Within r2SCAN, BiMgN4SbZn in I-4m2 (remark: doubtful: it includes the strain energy of another functional's geometry) is found to have an energy of mixing ΔE_mix (reference states: Mg2BiSbN4 and Zn2BiSbN4, both in space group I-4m2) of -5.097 meV per atom.